First-principles data

Calculations on Hg on In's site in bixbyite In2O3 in Ia-3 (on the In site with 6 O neighbours at a mean 2.19 Å, net spin 1 μB at charge 0 and 0 μB at charge -1) with hybrid DFT (HSE06) yield a mass-weighted structural difference ΔQ = (Σ m_i ΔR_i²)^½ between charge states 0 and -1 of 2.06 amu^½ Å and a max. atomic displacement, 0/-1 of 0.18 angstrom.
Calculations on bismuth substituting for lanthanum in A-type lanthanum sesquioxide (N↑ − N↓ equivalent to 0 μB at q = +2 and 1 μB at q = +1) with DFT (r2SCAN) (remark: one charge is never the lowest (negative U)) yield a mass-weighted structural difference ΔQ = (Σ m_i ΔR_i²)^½ between charge states +2 and +1 of 10.90 amu^½ Å and a max. atomic displacement, +2/+1 of 1.12 angstrom.
Calculations on P on Si's site next to a vacancy of N in β-Si3N4 in P63/m (on the N site with 3 Si neighbours at a mean 1.74 Å, net spin 1 μB at charge -1 and 0 μB at charge -2) with HISS (remark: one charge is never the lowest (negative U)) yield a mass-weighted structural difference ΔQ = (Σ m_i ΔR_i²)^½ between charge states -1 and -2 of 2.96 amu^½ Å and a max. atomic displacement, -1/-2 of 0.39 angstrom.
With DFT (r2SCAN), we obtain for Ca on Al's site next to interstitial H in wurtzite AlN in P63mc (net spin 1 μB at charge -1 and 0 μB at charge -2) (remark: one charge is never the lowest (negative U); the pair isn't bound at some charges) a mass-weighted structural difference ΔQ = (Σ m_i ΔR_i²)^½ between charge states -1 and -2 of 1.52 amu^½ Å and a max. atomic displacement, -1/-2 of 0.24 angstrom.
With DD-r²SCAN, we obtain for S on O's site next to a vacancy of O in monoclinic HfO2 in P21/c (on the O site with 3 Hf neighbours at a mean 2.08 Å and the O site with 3 Hf neighbours at a mean 2.08 Å, net spin 1 μB at charge +3 and 0 μB at charge +2, in a metastable form at charge +3) (remark: it has rearranged away from the named sites; one charge is never the lowest (negative U)) a mass-weighted structural difference ΔQ = (Σ m_i ΔR_i²)^½ between charge states +3 and +2 of 3.28 amu^½ Å and a max. atomic displacement, +3/+2 of 0.21 angstrom.
Calculations on selenium substituting for oxygen in β-gallium sesquioxide in No. 12 (O site type: 3 × Ga at mean 1.91 Å, spin polarization 1 μB at q = +3 and 0 μB at q = +2) with DD-r²SCAN (remark: one charge is never the lowest (negative U)) yield a mass-weighted structural difference ΔQ = (Σ m_i ΔR_i²)^½ between charge states +3 and +2 of 3.39 amu^½ Å and a max. atomic displacement, +3/+2 of 0.21 angstrom.
With hybrid DFT (HSE06), we obtain for oxygen interstitial near the interface between orthorhombic Hf₀.₅Zr₀.₅O₂(100) and amorphous SiO₂ (a-SiO₂, 0.5 Å from interface 2, bonding 1 O + 1 Zr (charge 0) / 1 Hf + 1 Si + 1 Zr (charge -2)) (remark: one site in one model; a metastable level; the defect moves or rebonds away from this site; this method missed its lab check; includes rebonding) a mass-weighted atomic displacement on charge capture or emission, ΔQ (0/-1) of 6.9 amu^½ Å.
Calculations on nitrogen substituting for oxygen in B1 magnesium monoxide (N↑ − N↓ equivalent to 0 μB at q = +3 and 1 μB at q = +2) with hybrid DFT (HSE06) (remark: it has rearranged away from the named sites; one charge is never the lowest (negative U)) yield a mass-weighted structural difference ΔQ = (Σ m_i ΔR_i²)^½ between charge states +3 and +2 of 5.11 amu^½ Å and a max. atomic displacement, +3/+2 of 0.85 angstrom.
With hybrid DFT (HSE06), we obtain for interstitial H near the interface of pseudomorphic In0.5Ga0.5P on GaAs(001) (4.2 Å into the GaAs from interface 1, bonded to 1 As + 1 Ga at charge +1, bonded to 1 Ga at charge -1) (remark: one site in one model; its depth differs with its charge; this method missed its lab check; includes rebonding) a mass-weighted atomic displacement on charge capture or emission, ΔQ (+1/-1) of 10.3 amu^½ Å.
Calculations on a complex of fluorine substituting for oxygen and the hydrogen interstitial in ordered Hf₀.₅Zr₀.₅O₂ in No. 7 (O site, 1 Hf + 2 Zr neighbours at a mean 2.11 Å, net moment 1 μB at charge -1 and 0 μB at charge -2) with hybrid DFT (HSE06) (remark: one charge is never the lowest (negative U)) yield a mass-weighted structural difference ΔQ = (Σ m_i ΔR_i²)^½ between charge states -1 and -2 of 7.87 amu^½ Å and a max. atomic displacement, -1/-2 of 1.01 angstrom.
Calculations on Sb on Si's site next to interstitial Si in diamond cubic Si in Fd-3m (net spin 0 μB at charge +1 and 1 μB at charge 0, in a metastable form at charge +1 and 0) with HISS yield a mass-weighted structural difference ΔQ = (Σ m_i ΔR_i²)^½ between charge states +1 and 0 of 1.16 amu^½ Å and a max. atomic displacement, +1/0 of 0.09 angstrom.
With DD-r²SCAN, we obtain for tungsten substituting for titanium in rutile titanium(IV) oxide in No. 136 (N↑ − N↓ equivalent to 1 μB at q = +1 and 2 μB at q = 0) (remark: depends on the cell's size) a mass-weighted structural difference ΔQ = (Σ m_i ΔR_i²)^½ between charge states +1 and 0 of 1.57 amu^½ Å and a max. atomic displacement, +1/0 of 0.09 angstrom.
Calculations on a complex of zinc substituting for aluminum and the hydrogen interstitial in sapphire (aluminum(III) oxide) (N↑ − N↓ equivalent to 2 μB at q = +2 and 1 μB at q = +1) with DFT (r2SCAN) (remark: it has rearranged away from the named sites; one charge would lose its carrier to a band) yield a mass-weighted structural difference ΔQ = (Σ m_i ΔR_i²)^½ between charge states +2 and +1 of 8.46 amu^½ Å and a max. atomic displacement, +2/+1 of 1.01 angstrom.
With HISS, we obtain for Hf on Si's site next to interstitial F in α-quartz SiO2 in P3221 (net spin 1 μB at charge 0 and 0 μB at charge -1, in a metastable form at charge -1) a mass-weighted structural difference ΔQ = (Σ m_i ΔR_i²)^½ between charge states 0 and -1 of 3.63 amu^½ Å and a max. atomic displacement, 0/-1 of 0.24 angstrom.
Calculations on a germanium monovacancy in argutite (germanium(IV) oxide) (N↑ − N↓ equivalent to 2 μB at q = 0 and 1 μB at q = -1) with HISS (remark: the same atoms are lower as another defect) yield a mass-weighted structural difference ΔQ = (Σ m_i ΔR_i²)^½ between charge states 0 and -1 of 2.48 amu^½ Å and a max. atomic displacement, 0/-1 of 0.18 angstrom.
Calculations on cobalt substituting for silicon in sinoite (disilicon dinitride oxide) (N↑ − N↓ equivalent to 6 μB at q = +1 and 5 μB at q = 0) with HISS yield a mass-weighted structural difference ΔQ = (Σ m_i ΔR_i²)^½ between charge states +1 and 0 of 2.51 amu^½ Å and a max. atomic displacement, +1/0 of 0.24 angstrom.